When the reaction SiMe3* → SiMe2* + Me* (further dissociation; following SiMe3(NMe2) → SiMe3* + NMe2*; the grafted Si is bonded to three W of the surface) on clean W(110) (1.13 nm² supercell) is calculated with r²SCAN+rVV10, the transition-state interatomic distance of the Si–C bond broken in the reaction is 2.35 angstrom and the lower bound on the imaginary frequency of the transition state is 219 cm^-1.

When the second intermediate in the aqueous cleavage of the Si-N bond of Si(NH2)3-NHSiF3 (a cluster model of silicon nitride) by acid hydrolysis with H3O⁺ (3 further explicit waters, etchant at 1 mol/L, associative path; at this point: adduct) is calculated with ωB97M-V/SMD//B3LYP-D4, the Si-N WBO (bond to leaving group) is 0.64, the intrinsic atomic orbital partial charge on the central silicon atom is 1.76 e, the IAO charge q(N) of the leaving atom is -1.24 e and the Si-O Wiberg bond order (new bond) is 0.72.

We ran CCSD(T)//PBE0-D3(BJ) on the gas-phase reaction BF3(CO) → BF3 + CO (remark: a ligand is only loosely held) and found that its BDE_298 is 6.8 kJ/mol.

We ran ωB97M-V without VV10//ωB97X-D3(BJ) on gaseous GeF2(NH2) (name: amidodifluorogermanium) (remark: not checked against measurements) and found that its rotationally averaged electronic polarisability in the static limit is 6.28 Å^3.

We ran HSE06-D3//r²SCAN+rVV10 on MoO2Cl2 on pristine hexagonal wurtzite ZnO(10-10) (coverage 0.75 per nm², reacted: split into MoO2Cl (on O and Zn) and Cl (on Zn), 1 Mo-Cl bond opened) (remark: not checked against measurements; other products may be lower) and found that its reactive chemisorption energy, gas-phase reference (negative = exothermic) is -3.35 eV.

We ran r²SCAN-D4//ωB97X-D3(BJ) on the gas-phase dissociation GaH3(OMe2) → GaH3 + Me2O (remark: not checked against measurements) and found that its bond dissociation energy at 0 K is 0.68 eV.

We ran r²SCAN+rVV10 on the reaction O-H* + Hf(MeCp)2Me2 → O-Hf(MeCp)Me2* + MeCpH (Hf(MeCp)2Me2 = dimethylbis(methylcyclopentadienyl)hafnium) at a full inhibitor layer of (dimethylamino)trimethylsilane (bound by SiMe3(NMe2) + H* → SiC3H9* + C2H7N; 2.5 per nm²), less one molecule per cell, on amorphous HfO2 surface with an OH density of 6.7 nm⁻² (surface cell area 1.19 nm²) (remark: not checked against measurements; one patch of a glass that a learned potential made) and found that its TS energy relative to separated reactants is 1.59 eV, its energy barrier with respect to the adsorbed state is 2.65 eV, its ΔETS, inhibited minus uninhibited surface, each at its best site is 1.64 eV, its energy of the adsorbed products relative to the separated reactants is -0.58 eV and its energy of the separated products relative to the separated reactants is -0.02 eV.

When the reaction O(g) → O(surface) on initially clean Ru(10-10) after adsorption of 13.1 O atoms per nm² (0.92 nm² supercell) is calculated with r²SCAN+rVV10 (remark: this method missed its lab check; r2SCAN+rVV10's magnetism here may be an artefact), the avg. reaction energy, zero to current coverage is -5.27 eV.

We ran r²SCAN+rVV10 on the reaction Hf(NMe2)4 → C8H23HfN4* + H* (by C-H scission; Hf(NMe2)4 = tetrakis(dimethylamido)hafnium) at a full inhibitor layer of bis(dimethylamino)dimethylsilane (bound by SiMe2(NMe2)2 → SiC6H17N2* + ½ H2; 1.2 per nm²), less one molecule per cell, on clean Pt(111) (surface cell area 1.67 nm²) (remark: not checked against measurements) and found that its TS energy relative to separated reactants is -2.48 eV, its energy barrier with respect to the adsorbed state is 0.99 eV, its ΔETS, inhibited minus uninhibited surface, each at its best site is 1.05 eV and its energy of the adsorbed products relative to the separated reactants is -3.60 eV.

We ran r2SCAN on a Ga atom (bonded to 4 O; 3.77 Å from the defect) (the higher in coupling of 2 such) at an O vacancy holding one H (charge -1; as H on metal; the missing O was bonded to 1 In and 2 Ga; nearest metals Ga at 1.4 Å, In at 1.9 Å, Ga at 2.1 Å, In at 3.4 Å and Ga at 3.5 Å) in amorphous In-Ga-Zn-O (In:Ga:Zn = 1:4:1) (remark: such values missed their lab check; a learned potential made the glass; metals trap two of the electrons, and in HSE06 such forms are almost never as stable as charge +1) and found that its ⁷¹Ga quadrupolar coupling constant C_Q is 26.0 MHz and its electric-field-gradient (EFG) asymmetry η is 0.34.

When the band of the antisymmetric deformation of SiH3 bonded to Si (2 modes per cell) at the reacting site after the step SiH2(g) + H* → SiH3* (at a surface Si atom at a step's edge; with very narrow terraces) on H-covered (000-1) surface of 4H-SiC with steps one bilayer high (2.6 nm² surface cell) is calculated with PBEsol (remark: not checked against measurements; the product may have lower forms), the IR intensity per cell from the dynamic dipole normal to the surface is 5.9 km/mol.

When a rutile cell of 8 TiO2 formula units with 2 Ti replaced with La and 2 Li inserted interstitially (lowest arrangement found, stress-free, space group Ima2, the ideal rutile cell's axes a ≤ b) is calculated with PBEsol (remark: not checked against measurements), the lattice constant a is 4.883 angstrom, the lattice constant b is 4.883 angstrom, the unit-cell dimension c is 3.303 angstrom, the cell volume per formula unit is 38.93 Å^3 and the largest cell-angle deviation Δθ_max from 90° is 8.6 degrees.

When an O atom (neighbours Ga at 1.92 Å (which has 4 O), Zn at 1.99 Å (4 O), Ga at 2.06 Å (3 O), In at 2.39 Å (6 O); 3.6 Å from the defect) at an O vacancy (charge 0; the missing O was bonded to 3 Ga; nearest metals Ga at 1.6 Å, Ga at 1.8 Å, Ga at 2.4 Å, Zn at 2.7 Å and Ga at 3.5 Å) in amorphous In-Ga-Zn-O (In:Ga:Zn = 1:2:1) is calculated with LAK ΔSCF on r²SCAN geometries (remark: not checked against measurements; a learned potential made the glass), the EB(O 1s) − ⟨EB(O 1s, defect-free film)⟩ is 0.60 eV.

When the reaction N-H* + HfCp2Me2 → N-Hf(C5H5)2Me* + CH4 (HfCp2Me2 = bis(cyclopentadienyl)dimethylhafnium) at a full inhibitor layer of butanal (bound by butanal → C4H8O*; 0.9 per nm²) on a-Si3N4 surface bearing 4.3 NH2 groups and 4.3 NH groups per nm² (1.16 nm² periodic slab, gas held at 10 Pa) is calculated with transition-state theory on ωB97M-V//r²SCAN+rVV10 (remark: not checked against measurements; its edge-sharing tetrahedra may be unusually reactive; one patch of a glass that a learned potential made; the slab has a lower form; with estimated vibrations), the Arrhenius activation energy referenced to the adsorbed state at 250 °C is 0.97 eV, the log10 of the forward rate constant from the adsorbed state (s⁻¹) at 250 °C is 1.5, the log10 of the reverse rate constant in s⁻¹ at 250 °C is -9.1, the log10 of the first-order rate constant for desorption of the gaseous product in s⁻¹ at 250 °C is 12.4 and the decadic logarithm of the reaction probability per incident molecule at 250 °C is -7.7.

When the reaction Y(CH3)* + F* + CH4(g) → Y(CH3)2* + HF(g) at a top Y atom (originally bonded to 8 F) on (010) facet of YF3 (1.66 nm² supercell) is calculated with rev-vdW-DF2//r²SCAN+rVV10 (remark: not checked against measurements), the reaction energy for uptake of the ligand is 2.93 eV.

We ran HISS on rhodium on the zirconium site in monoclinic ZrO2 in P21/c (total spin moment of 1 μB in the -2 charge state and 0 μB in the -3 charge state) (remark: one charge is never the lowest (negative U); this method missed its lab check) and found that its trap level Et − Ev (2-/3-) is 4.86 eV and its trap depth Ec − Et (2-/3-) is 1.28 eV.

When aluminum on the gallium site adjacent to a fluorine interstitial in monoclinic InGaZnO4 in P2/m (Ga and Zn ordered in rows, charge +2, spin 3/2, about C1 symmetry, nucleus: F with 1 Al at 1.84 Å and 2 Zn at 2.01 to 2.03 Å, part of the defect, 2.28 Å from the atom with the most spin) is calculated with DD-PBE0 on HSE06 geometries, the ¹⁹F isotropic hyperfine interaction A_iso is 8.41 MHz, the anisotropic ¹⁹F hyperfine constant b (A∥ = a + 2b) is -10.9 MHz and the site spin magnetisation (Voronoi-cell integration) is 0.026 electrons.

We ran B2GP-PLYP-D3(BJ)//ωB97X-D3(BJ) on the gas-phase dissociative ionization e⁻ + W(NtBu)(NMe2) → W(NtBu)⁺ + NMe2 + 2 e⁻ (remark: not checked against measurements; a ground state's spin is unsure) and found that its thermochemical threshold at 0 K is 10.12 eV.

When an isolated P⁰–Co⁰ atom pair (lowest state found, impact parameter b = 0, vs. Ecm) is calculated with scalar-relativistic LDA (remark: not checked against measurements), the minimum internuclear distance at a collision energy of 1000 eV is 0.4614 angstrom and the minimum internuclear distance at a collision energy of 3000 eV is 0.3076 angstrom.

We ran one-shot HSE06 on r²SCAN+rVV10 orbitals and geometries on a free-standing (100) film of 8 cation layers cut from θ (C2/m) Al2O3 (indexed on a 11.8 × 2.9 × 5.6 Å cell, bare) (remark: not checked against measurements; the k-mesh can miss a band edge) and found that its electron affinity (EA) based on the bulk conduction band edge, averaged over the top and bottom surfaces is 1.31 eV.

When germanium-alloyed rutile TiO2 containing 1 Ge in place of Ti per 8 formula units ((110) film clamped to the lattice of SnO2, space group P1, the ideal rutile cell's axes a ≤ b, single domain at 0 K and fixed strain) is calculated with r²SCAN+rVV10 with PBEsol's Born charges and ε∞ (remark: this method missed its lab check; for one orientation of the dopants; the cell is polar, so this may be a frozen ferroelectric's response; undoped rutile TiO2 comes out much too soft), the directionally averaged static relative permittivity εr is 94.7, the static εr perpendicular to the film surface is 66.4, the static dielectric constant ε0 in the a direction is 62.0, the static dielectric constant along b is 70.6 and the static dielectric constant along c is 152.

We ran ωB97X-D3(BJ) on gaseous C2F5Br⁺ (doublet, cation of: bromopentafluoroethane) and found that its shortest C–F bond length is 1.281 angstrom, its maximum bond length d_max(C–F) is 1.327 angstrom, its separation between the carbon atoms is 1.570 angstrom and its C-Br bond distance is 2.210 angstrom.

When the gas-phase reaction [Nb(OH)5]2 → 2 Nb(OH)5 is calculated with ωB97M-V//PBE0-D3(BJ) (remark: not checked against measurements), the ΔH_diss(298 K) is 138.2 kJ/mol, the ΔGr at 298 K and 1 bar is 66 kJ/mol, the ΔGr at 500 K and 1 bar is 18 kJ/mol and the ΔGr at 700 K and 1 bar is -30 kJ/mol.

When a C atom (bonded to O and N) of gaseous isocyanic acid (HNCO) (gas phase, single molecule) is calculated with r²SCAN ΔSCF on r²SCAN+rVV10 geometries, the C 1s binding energy (referenced to the vacuum level, calibrated to one measured line) is 295.87 eV, the C 1s chemical shift referenced to the carbon atom bonded to 4 H in the free CH4 molecule is 5.02 eV, the initial-state component of the C 1s binding energy shift with respect to C coordinated by 4 H atoms in gaseous CH4 is 4.49 eV and the final-state contribution to the C 1s core-level shift relative to C bonded to 4 H in gas-phase CH4 is 0.53 eV.